Relaxed structures from a DFT study of these cases:
- an O vacancy with added H and Cl near the interface of SiO2 on Si(001) (model 2)
- an O vacancy near the interface of SiO2 on Si(001) (model 2)

They can include metastable forms and reference structures, such as a clean host or a free molecule. Learned potentials proposed many of the starting structures, and made any amorphous part.

A periodic cell (ClH7O83Si167, charge +2), relaxed in HSE06:
258
Lattice="12.1738 0 0 0 12.1738 0 0.0833 -0.0539 29.9199" pbc="T T T"
H 12.101 8.157 0.07
Si 9.045 6.938 0.232
Si 7.04 10.743 0.556
Si 4.111 5.248 0.676
O 7.834 7.922 0.691
Si 0.934 0.403 0.835
O 8.592 5.569 0.963
Si 10.057 3.005 1.109
O 3.898 6.796 1.082
Si 11.143 7.742 1.106
H 3.524 1.22 1.172
Si 4.912 1.749 1.237
Si 0.016 4.091 1.227
O 2.046 11.425 1.164
Si 10.916 11.636 1.284
O 2.986 9.093 1.903
Si 7.312 8.841 1.957
Si 6.155 0.046 2.222
Si 1.131 2.333 2.302
Si 8.735 4.581 2.254
Si 4.744 3.753 2.374
Si 3.546 7.647 2.424
Si 9.924 1.144 2.497
Si 12.046 6.059 2.473
Si 10.992 9.643 2.479
Si 2.516 10.557 2.462
Si 6.738 4.261 3.545
Si 5.589 8.001 3.519
Si 7.932 0.654 3.643
Si 9.031 9.181 3.63
Si 4.36 11.488 3.615
Si 2.959 2.999 3.674
Si 1.793 6.668 3.701
Si 10.274 5.45 3.834
Si 0.636 10.211 3.832
Si 11.651 1.809 3.879
Si 6.131 6.119 4.896
Si 3.678 1.155 4.965
Si 7.308 2.469 4.993
Si 2.393 4.829 5.043
Si 9.637 7.344 5.047
Si 4.939 9.71 5.02
Si 8.49 10.987 5.019
Si 0.048 12.098 5.123
Si 10.975 3.647 5.161
Si 1.223 8.418 5.166
Si 5.484 1.817 6.34
Si 4.292 5.469 6.298
Si 1.895 0.555 6.403
Si 9.113 3.023 6.42
Si 7.855 6.694 6.402
Si 11.501 7.877 6.427
Si 3.103 9.084 6.397
Si 6.704 10.352 6.403
Si 10.335 11.53 6.395
Si 0.622 4.263 6.479
Si 6.092 0.004 7.729
Si 9.738 1.182 7.749
Si 4.88 3.646 7.7
Si 3.68 7.259 7.732
Si 1.253 2.387 7.755
Si 8.501 4.862 7.753
Si 12.145 6.079 7.807
Si 7.276 8.522 7.76
Si 10.938 9.72 7.768
Si 2.481 10.912 7.757
Si 7.919 0.573 9.094
Si 11.585 1.767 9.094
Si 3.068 3.025 9.097
Si 6.689 4.228 9.103
Si 10.321 5.447 9.138
Si 1.835 6.703 9.105
Si 5.461 7.905 9.118
Si 9.109 9.111 9.106
Si 0.622 10.325 9.093
Si 4.285 11.564 9.103
Si 7.288 2.373 10.449
Si 10.944 3.581 10.441
Si 2.444 4.86 10.434
Si 6.092 6.074 10.443
Si 3.663 1.193 10.475
Si 9.726 7.306 10.463
Si 1.23 8.529 10.479
Si 4.861 9.75 10.466
Si 8.527 10.937 10.468
Si 12.199 12.127 10.484
Si 5.481 1.779 11.845
Si 9.121 2.937 11.791
Si 0.602 4.232 11.757
Si 4.275 5.46 11.791
Si 7.909 6.694 11.805
Si 11.547 7.933 11.816
Si 3.039 9.18 11.844
Si 6.69 10.363 11.805
Si 10.367 11.499 11.839
Si 1.852 0.561 11.854
Si 1.247 2.437 13.121
Si 8.497 4.798 13.058
Si 12.125 6.061 13.078
Si 3.691 7.321 13.098
Si 7.302 8.558 13.141
Si 9.731 1.119 13.196
Si 4.903 3.639 13.158
Si 6.024 12.109 13.235
Si 10.986 9.719 13.28
Si 2.425 10.943 13.322
Si 1.803 6.715 14.317
Si 10.282 5.414 14.408
Si 11.606 1.802 14.453
Si 3.08 3.015 14.487
Si 6.748 4.245 14.501
Si 5.503 7.934 14.483
Si 7.87 0.532 14.559
Si 9.11 9.1 14.586
Si 0.591 10.338 14.742
Si 4.261 11.491 14.722
Si 2.592 5.002 15.647
Si 7.421 2.436 15.843
Si 10.967 3.633 15.764
Si 6.338 6.176 15.781
Si 9.341 7.071 15.768
Si 3.703 1.271 15.949
Si 1.208 8.328 15.903
Si 12.216 0.159 16.013
Si 8.201 10.805 15.962
Si 4.815 9.545 16.07
O 7.856 6.636 16.401
Si 0.745 4.259 16.862
Si 4.242 6.011 17.026
Si 11.372 7.567 16.955
H 9.348 11.48 16.963
Si 5.595 1.983 17.19
Si 9.346 2.704 17.209
Si 3.214 8.188 17.279
Si 10.347 0.513 17.449
Si 1.887 0.795 17.367
Si 6.646 9.906 17.567
O 5.349 3.323 18.073
O 6.069 0.823 18.205
Cl 12.127 5.837 18.221
O 11.213 8.541 18.222
H 2.215 11.777 18.185
Si 1.55 2.85 18.521
O 9.1 3.491 18.635
Si 4.297 4.378 18.701
O 3.001 8.504 18.868
O 2.929 3.557 19.014
Si 6.04 11.624 19.038
O 8.877 7.91 19.316
Si 7.293 8.363 19.34
O 9.774 10.334 19.313
O 6.314 7.073 19.505
Si 10.219 8.803 19.47
Si 10.492 11.752 19.604
O 0.485 2.917 19.73
O 4.559 11.426 19.651
O 12.062 11.678 19.992
O 4.87 4.938 20.093
Si 8.906 3.274 20.244
O 7.127 11.726 20.232
O 7.901 2.032 20.447
Si 2.962 8.329 20.486
H 7.092 9.199 20.542
Si 5.404 6.351 20.667
O 2.357 0.067 20.81
O 9.65 0.184 20.831
O 11.077 8.652 20.798
O 10.345 2.925 20.878
O 1.479 7.872 20.923
O 8.265 4.536 21.016
O 4.119 7.294 20.963
Si 3.67 11.292 20.996
Si 8.081 0.552 21.07
Si 11.921 2.804 21.17
O 3.232 9.756 21.159
Si 0.803 -0.016 21.264
Si 12.223 7.927 21.684
O 0.213 1.389 21.778
O 11.691 6.419 21.813
O 6.308 5.984 21.953
O 0.153 3.932 22.214
Si 7.343 4.786 22.349
O 4.56 11.69 22.262
O 0.731 11.08 22.421
H 7.783 0.47 22.497
O 6.6 3.4 22.747
Si 12.001 5.324 22.952
O 0.11 8.692 23.105
O 8.234 5.221 23.623
Si 0.072 10.233 23.612
O 4.975 1.559 23.745
O 1.129 5.818 23.736
Si 4.608 -0.005 23.806
O 10.731 10.758 23.82
O 10.794 5.276 23.994
Si 6.106 2.639 24.101
O 3.155 11.895 24.453
Si 9.423 4.781 24.645
O 5.734 11.395 24.641
O 7.324 1.868 24.847
O 9.543 3.17 24.751
O 8.216 10.619 24.785
O 0.989 10.44 24.926
O 3.22 5.243 25.011
O 5.597 6.354 24.966
O 6.32 8.873 24.971
O 5.457 3.751 25.052
Si 9.727 11.093 25.051
O 9.647 0.534 25.235
Si 1.639 5.42 25.207
Si 6.737 10.378 25.373
Si 8.826 1.913 25.465
Si 4.724 5.101 25.5
Si 2.403 10.966 25.537
O 0.964 3.993 25.617
Si 6.047 7.593 25.899
O 3.337 9.712 25.93
O 9.217 5.456 26.098
O 1.267 6.632 26.212
O 10.315 10.182 26.243
O 2.912 2.479 26.518
O 7.386 7.234 26.724
O 0.457 1.568 26.84
Si 1.381 2.92 26.768
O 2.15 11.767 26.909
O 8.765 2.216 27.044
O 4.864 7.891 26.954
O 6.676 10.533 26.999
O 4.719 5.136 27.113
H 3.613 2.604 27.162
Si 8.272 6.014 27.292
Si 3.746 8.98 27.324
O 12.029 8.515 27.521
Si 1.092 7.435 27.609
Si 11.135 9.882 27.592
Si 0.9 0.242 27.692
O 7.29 4.803 27.754
O 12.004 11.222 27.864
O 2.434 8.283 27.952
O 5.424 2.898 28.09
Si 5.76 4.491 28.149
O 1.178 3.701 28.151
O 5.496 0.275 28.29
O 4.441 10.024 28.36
Si 5.842 10.854 28.38
O 9.287 0.154 28.532
O 9.129 6.575 28.549
Si 8.867 1.715 28.56
O 0.912 6.28 28.746
O 10.014 9.792 28.781
Si 5.854 1.66 29.053
O 1.264 0.744 29.191
O 7.444 1.804 29.312
Si 1.308 4.792 29.309
O 9.857 2.649 29.426
O 5.478 5.108 29.605
Si 9.401 11.091 29.607
O 2.862 4.736 29.803

A periodic cell (ClH7O83Si167, charge +1, net moment 1 μB), relaxed in HSE06:
258
Lattice="12.1738 0 0 0 12.1738 0 0.0833 -0.0539 29.9199" pbc="T T T"
H 12.089 8.152 0.071
Si 9.037 6.932 0.237
Si 7.041 10.739 0.564
Si 4.105 5.24 0.678
O 7.825 7.917 0.693
Si 0.929 0.4 0.841
O 8.583 5.564 0.967
Si 10.05 2.999 1.111
O 3.893 6.789 1.081
Si 11.135 7.737 1.111
H 3.521 1.214 1.173
Si 4.908 1.743 1.239
Si 0.008 4.084 1.231
O 2.041 11.419 1.162
Si 10.913 11.632 1.288
O 2.979 9.086 1.898
Si 7.307 8.835 1.963
Si 6.151 0.042 2.225
Si 1.126 2.329 2.306
Si 8.73 4.575 2.259
Si 4.741 3.747 2.375
Si 3.54 7.641 2.424
Si 9.918 1.139 2.498
Si 12.04 6.054 2.476
Si 10.985 9.638 2.482
Si 2.51 10.55 2.46
Si 6.733 4.256 3.548
Si 5.582 7.995 3.521
Si 7.928 0.649 3.646
Si 9.025 9.175 3.634
Si 4.353 11.48 3.614
Si 2.956 2.994 3.676
Si 1.789 6.662 3.703
Si 10.27 5.445 3.838
Si 0.632 10.206 3.832
Si 11.645 1.804 3.881
Si 6.126 6.114 4.898
Si 3.673 1.148 4.962
Si 7.304 2.462 4.996
Si 2.389 4.825 5.045
Si 4.933 9.705 5.021
Si 8.485 10.981 5.022
Si 9.632 7.338 5.052
Si 0.041 12.092 5.124
Si 10.971 3.642 5.164
Si 1.217 8.413 5.167
Si 5.478 1.807 6.337
Si 4.288 5.463 6.301
Si 1.89 0.551 6.402
Si 9.109 3.017 6.422
Si 7.849 6.689 6.406
Si 11.497 7.871 6.43
Si 3.096 9.08 6.397
Si 6.698 10.347 6.405
Si 10.33 11.524 6.397
Si 0.62 4.256 6.482
Si 6.087 -0.002 7.731
Si 4.874 3.632 7.695
Si 3.675 7.257 7.731
Si 9.733 1.177 7.752
Si 1.25 2.38 7.76
Si 8.496 4.854 7.755
Si 12.141 6.072 7.809
Si 7.27 8.518 7.763
Si 10.933 9.714 7.77
Si 2.475 10.91 7.754
Si 7.916 0.566 9.096
Si 11.581 1.761 9.098
Si 3.069 3.015 9.102
Si 6.681 4.209 9.096
Si 10.317 5.439 9.14
Si 1.833 6.699 9.106
Si 5.453 7.904 9.12
Si 9.103 9.106 9.109
Si 0.618 10.326 9.092
Si 4.277 11.562 9.102
Si 10.938 3.574 10.446
Si 2.442 4.854 10.432
Si 6.078 6.056 10.422
Si 3.666 1.186 10.485
Si 7.287 2.363 10.455
Si 9.719 7.297 10.461
Si 1.227 8.53 10.474
Si 4.852 9.753 10.469
Si 8.525 10.932 10.472
Si 12.193 12.123 10.49
Si 9.122 2.919 11.802
Si 0.601 4.229 11.753
Si 4.273 5.454 11.79
Si 7.888 6.665 11.777
Si 11.544 7.941 11.806
Si 3.028 9.186 11.848
Si 6.684 10.362 11.805
Si 10.364 11.496 11.848
Si 1.848 0.56 11.859
Si 5.489 1.761 11.859
Si 1.245 2.438 13.125
Si 8.487 4.787 13.052
Si 12.124 6.069 13.057
Si 3.684 7.32 13.091
Si 7.284 8.522 13.093
Si 9.731 1.107 13.22
Si 4.91 3.634 13.155
Si 10.967 9.708 13.285
Si 2.411 10.947 13.335
Si 6.061 12.107 13.265
Si 1.793 6.72 14.31
Si 10.283 5.423 14.376
Si 11.61 1.809 14.465
Si 3.085 3.019 14.479
Si 6.753 4.217 14.511
Si 5.497 7.933 14.469
Si 9.053 9.071 14.525
Si 7.911 0.482 14.621
Si 4.267 11.491 14.717
Si 0.561 10.366 14.758
Si 2.59 5.008 15.637
Si 10.964 3.664 15.739
Si 9.332 7.073 15.73
Si 6.336 6.17 15.758
Si 3.74 1.285 15.937
Si 7.476 2.425 15.869
Si 1.19 8.34 15.892
Si 8.313 10.74 16.007
Si 0.054 0.204 16.056
Si 4.807 9.544 16.068
O 7.854 6.626 16.374
Si 0.739 4.267 16.845
H 9.516 11.118 16.832
Si 11.35 7.581 16.934
Si 4.242 6.029 17.004
Si 5.625 1.999 17.177
Si 9.391 2.774 17.236
Si 3.2 8.198 17.257
Si 1.928 0.815 17.351
Si 6.647 9.915 17.528
Si 10.54 0.761 17.592
O 5.385 3.363 18.03
O 6.002 0.847 18.238
Cl 12.122 5.855 18.2
O 11.191 8.555 18.2
H 2.26 11.809 18.187
Si 1.565 2.865 18.501
O 9.097 3.627 18.624
Si 4.319 4.396 18.667
O 3.002 8.509 18.853
O 2.959 3.568 18.968
Si 6.051 11.622 19.022
O 8.856 7.968 19.315
Si 7.266 8.402 19.323
O 9.794 10.386 19.304
Si 10.207 8.85 19.448
O 6.318 7.087 19.51
Si 10.523 11.8 19.61
O 4.588 11.374 19.673
O 0.557 3.002 19.753
O 4.886 4.942 20.072
O 12.077 11.611 20.058
Si 8.929 3.327 20.217
O 7.147 11.756 20.209
O 7.94 2.065 20.386
Si 2.954 8.321 20.466
H 7.049 9.227 20.533
Si 5.404 6.355 20.653
O 2.381 0.065 20.82
O 10.372 2.968 20.839
O 11.068 8.66 20.775
O 9.668 0.204 20.855
O 1.469 7.853 20.893
Si 8.1 0.592 21.033
O 8.281 4.554 21.043
O 4.109 7.287 20.953
Si 3.679 11.268 21
Si 11.944 2.837 21.151
O 3.204 9.741 21.165
Si 0.826 -0.006 21.278
O 0.23 1.415 21.744
Si 12.216 7.941 21.655
O 11.674 6.438 21.823
O 6.292 5.98 21.955
O 0.142 3.943 22.24
O 4.561 11.648 22.282
Si 7.332 4.789 22.351
H 7.767 0.547 22.456
O 0.778 11.161 22.503
O 6.593 3.394 22.739
Si 11.983 5.34 22.955
O 0.132 8.725 23.066
O 8.202 5.214 23.648
Si 0.09 10.248 23.619
O 4.973 1.544 23.74
Si 4.608 -0.021 23.812
O 1.105 5.836 23.753
O 10.741 10.753 23.831
O 10.771 5.292 23.995
Si 6.099 2.632 24.089
O 3.158 11.886 24.474
Si 9.408 4.779 24.647
O 5.736 11.395 24.663
O 7.317 1.871 24.849
O 9.541 3.168 24.754
O 8.217 10.604 24.793
O 5.442 3.743 25.04
O 3.206 5.235 25.007
O 5.582 6.35 24.971
O 6.311 8.868 24.983
O 0.989 10.413 24.957
Si 9.728 11.087 25.052
O 9.637 0.529 25.235
Si 1.627 5.42 25.21
Si 6.738 10.371 25.382
Si 8.82 1.91 25.462
Si 4.711 5.091 25.493
O 0.952 3.992 25.621
Si 2.403 10.956 25.552
Si 6.038 7.584 25.905
O 3.342 9.706 25.95
O 9.213 5.445 26.109
O 1.271 6.627 26.229
O 10.311 10.183 26.252
O 2.903 2.479 26.519
O 7.379 7.223 26.725
O 0.452 1.563 26.843
Si 1.372 2.919 26.77
O 2.151 11.762 26.923
O 8.762 2.209 27.043
O 4.861 7.878 26.97
O 6.681 10.52 27.011
O 4.708 5.12 27.107
H 3.606 2.6 27.163
Si 8.264 6.004 27.296
Si 3.747 8.972 27.341
O 12.028 8.513 27.53
Si 1.091 7.432 27.622
Si 11.133 9.88 27.598
Si 0.898 0.239 27.699
O 7.28 4.794 27.755
O 12.002 11.219 27.873
O 2.433 8.279 27.97
O 5.416 2.888 28.089
Si 5.749 4.481 28.146
O 1.167 3.698 28.153
O 5.495 0.264 28.293
O 4.446 10.012 28.377
Si 5.847 10.845 28.39
O 9.284 0.15 28.535
Si 8.863 1.711 28.559
O 9.118 6.566 28.554
O 0.906 6.276 28.758
O 10.012 9.788 28.786
Si 5.849 1.651 29.055
O 1.258 0.746 29.196
O 7.439 1.799 29.31
Si 1.3 4.785 29.315
O 9.85 2.648 29.426
O 5.466 5.101 29.601
Si 9.4 11.089 29.612
O 2.855 4.728 29.806

A periodic cell (ClH7O83Si167), relaxed in HSE06:
258
Lattice="12.1738 0 0 0 12.1738 0 0.0833 -0.0539 29.9199" pbc="T T T"
H 12.105 8.163 0.073
Si 9.05 6.942 0.224
Si 7.031 10.744 0.555
Si 4.116 5.255 0.683
O 7.838 7.921 0.693
Si 0.932 0.405 0.844
O 8.603 5.566 0.944
Si 10.054 3.009 1.112
O 3.899 6.803 1.089
Si 11.146 7.749 1.109
H 3.525 1.231 1.167
Si 4.914 1.756 1.245
Si 0.014 4.099 1.238
O 2.045 11.429 1.175
Si 10.911 11.639 1.29
O 2.988 9.101 1.907
Si 7.312 8.843 1.96
Si 6.152 0.049 2.229
Si 1.128 2.339 2.31
Si 8.735 4.593 2.253
Si 4.743 3.76 2.382
Si 3.546 7.655 2.434
Si 9.919 1.15 2.5
Si 12.045 6.069 2.482
Si 10.991 9.648 2.486
Si 2.514 10.562 2.476
Si 5.589 8.011 3.529
Si 6.738 4.276 3.551
Si 9.027 9.191 3.637
Si 4.356 11.497 3.629
Si 7.928 0.663 3.651
Si 2.957 3.008 3.685
Si 1.793 6.679 3.711
Si 10.269 5.463 3.838
Si 0.634 10.22 3.842
Si 11.643 1.819 3.885
Si 6.13 6.132 4.909
Si 3.676 1.167 4.98
Si 7.304 2.481 5.002
Si 4.939 9.72 5.034
Si 8.488 10.997 5.031
Si 2.389 4.84 5.054
Si 9.634 7.355 5.057
Si 0.043 12.109 5.131
Si 10.967 3.66 5.168
Si 1.221 8.428 5.179
Si 4.288 5.482 6.31
Si 1.887 0.57 6.414
Si 5.482 1.833 6.356
Si 9.107 3.039 6.433
Si 7.855 6.709 6.417
Si 11.498 7.889 6.44
Si 3.101 9.096 6.411
Si 6.703 10.366 6.419
Si 10.334 11.543 6.408
Si 0.615 4.277 6.488
Si 6.091 0.019 7.746
Si 4.878 3.663 7.718
Si 3.677 7.271 7.747
Si 9.738 1.199 7.761
Si 1.247 2.405 7.769
Si 8.496 4.877 7.772
Si 12.139 6.092 7.821
Si 7.278 8.537 7.779
Si 10.934 9.732 7.782
Si 2.47 10.927 7.766
Si 7.923 0.591 9.109
Si 11.583 1.788 9.114
Si 3.061 3.048 9.113
Si 6.682 4.25 9.129
Si 1.829 6.719 9.121
Si 5.461 7.915 9.132
Si 9.109 9.13 9.131
Si 0.615 10.338 9.111
Si 4.272 11.583 9.109
Si 10.316 5.463 9.157
Si 3.662 1.216 10.484
Si 7.298 2.393 10.465
Si 10.943 3.603 10.466
Si 2.434 4.88 10.459
Si 6.088 6.096 10.48
Si 9.719 7.319 10.486
Si 1.216 8.539 10.5
Si 4.843 9.762 10.463
Si 8.533 10.962 10.492
Si 12.195 12.144 10.5
Si 5.49 1.792 11.849
Si 9.123 2.965 11.821
Si 0.595 4.26 11.793
Si 4.259 5.487 11.824
Si 7.905 6.723 11.843
Si 11.535 7.943 11.845
Si 6.666 10.386 11.789
Si 1.854 0.581 11.862
Si 3.032 9.187 11.856
Si 10.375 11.531 11.874
Si 1.247 2.451 13.138
Si 8.511 4.827 13.101
Si 12.101 6.078 13.133
Si 3.647 7.337 13.149
Si 7.287 8.613 13.143
Si 9.739 1.16 13.236
Si 4.917 3.651 13.157
Si 6.038 12.125 13.237
Si 10.977 9.731 13.301
Si 2.434 10.959 13.319
Si 1.764 6.724 14.403
Si 11.619 1.855 14.503
Si 3.106 3.011 14.473
Si 6.743 4.268 14.518
Si 10.269 5.444 14.493
Si 5.49 7.962 14.487
Si 7.874 0.516 14.574
Si 9.051 9.208 14.584
Si 0.619 10.345 14.729
Si 4.279 11.49 14.722
Si 2.582 4.955 15.65
Si 9.313 7.179 15.744
Si 7.426 2.438 15.818
Si 6.324 6.209 15.787
Si 3.696 1.26 15.945
Si 10.992 3.675 15.87
Si 12.165 0.128 15.995
Si 1.158 8.358 15.983
Si 4.847 9.562 16.104
Si 8.473 10.978 16.125
O 7.829 6.7 16.391
H 10.8 9.619 16.763
Si 11.128 8.162 16.943
Si 0.801 4.266 16.986
Si 4.216 6.011 17.021
Si 10.113 0.246 17.226
Si 5.604 1.989 17.172
Si 9.357 2.583 17.188
Si 1.87 0.693 17.333
Si 3.205 8.204 17.292
Si 6.731 9.964 17.533
O 5.404 3.372 18.008
H 2.263 11.64 18.073
O 6.036 0.87 18.258
Cl 0.595 5.756 18.431
Si 1.593 2.722 18.501
O 9.077 3.329 18.642
O 11.073 7.916 18.558
Si 4.289 4.341 18.671
O 3.01 8.497 18.898
O 3.003 3.398 18.982
Si 6.035 11.625 19.013
O 9.907 10.149 19.216
Si 7.138 8.423 19.405
Si 10.504 11.636 19.396
O 6.179 7.096 19.477
O 4.553 11.401 19.636
O 8.679 7.941 19.675
Si 10.142 8.625 19.652
O 0.575 2.775 19.762
O 12.074 11.67 19.85
O 4.836 4.894 20.086
O 7.105 11.698 20.231
Si 8.925 3.195 20.251
Si 2.941 8.309 20.507
O 9.677 0.082 20.644
O 7.925 1.977 20.582
Si 5.341 6.32 20.647
H 6.724 9.245 20.565
O 2.329 -0.004 20.799
O 10.38 2.896 20.877
Si 8.149 0.447 21.037
O 8.282 4.486 20.993
O 4.037 7.217 21.014
O 1.435 7.94 20.957
O 10.967 8.645 21.024
Si 3.668 11.262 20.975
Si 11.951 2.716 21.158
O 3.288 9.717 21.198
Si 0.754 12.079 21.179
O 0.169 1.28 21.79
O 11.737 6.364 21.82
Si 12.202 7.902 21.754
O 6.306 5.96 21.906
O 0.181 3.843 22.225
O 4.546 11.712 22.243
Si 7.353 4.777 22.302
O 0.645 10.947 22.297
H 7.962 0.263 22.477
O 6.601 3.409 22.757
Si 12.03 5.247 22.932
O 0.123 8.616 23.214
O 8.25 5.224 23.582
Si 12.228 10.194 23.58
O 4.974 1.569 23.749
O 1.152 5.746 23.733
Si 4.606 0.005 23.779
O 10.72 10.737 23.816
O 10.821 5.231 23.985
Si 6.113 2.641 24.096
O 3.16 11.918 24.452
Si 9.425 4.779 24.612
O 5.726 11.393 24.621
O 7.32 1.853 24.849
O 9.529 3.169 24.752
O 8.212 10.619 24.795
O 0.98 10.495 24.877
O 3.225 5.217 25.049
O 5.593 6.354 24.96
O 6.319 8.876 24.967
Si 9.728 11.088 25.044
O 5.474 3.744 25.073
O 9.651 0.53 25.236
Si 1.641 5.391 25.212
Si 6.727 10.386 25.361
Si 8.822 1.905 25.459
Si 4.738 5.095 25.506
Si 2.393 10.981 25.51
O 0.97 3.971 25.648
Si 6.041 7.595 25.89
O 3.313 9.713 25.905
O 9.209 5.467 26.068
O 1.257 6.616 26.203
O 10.311 10.185 26.248
O 2.908 2.438 26.578
O 7.373 7.231 26.726
Si 1.38 2.903 26.8
O 0.448 1.556 26.858
O 4.853 7.902 26.939
O 2.14 11.755 26.9
O 8.767 2.207 27.042
O 6.658 10.543 26.989
O 4.746 5.149 27.12
H 3.622 2.633 27.189
Si 8.279 6.018 27.277
Si 3.73 8.99 27.299
O 12.018 8.504 27.515
Si 1.085 7.427 27.595
Si 11.128 9.874 27.593
Si 0.901 0.226 27.698
O 7.311 4.804 27.764
O 2.424 8.283 27.931
O 12.007 11.205 27.877
O 5.433 2.909 28.101
O 1.17 3.687 28.18
Si 5.778 4.499 28.16
O 5.486 0.282 28.294
O 4.422 10.035 28.339
Si 5.828 10.86 28.372
O 9.294 0.152 28.534
O 9.135 6.586 28.535
Si 8.87 1.713 28.559
O 0.913 6.276 28.739
O 10.008 9.787 28.783
Si 5.854 1.663 29.06
O 1.27 0.729 29.194
O 7.447 1.796 29.311
Si 1.309 4.795 29.322
O 9.855 2.653 29.426
O 5.487 5.118 29.614
Si 9.398 11.09 29.611
O 2.87 4.748 29.798
